Simulation summary

formula	symmetry	case	method	remark	formation energy [eV]
MgSnN2	R3m	neutral Mg-on-Sn antisite, 28-atom cell, from the pure elements	RPBE	doubtful: it includes the strain energy of another functional's geometry	0.12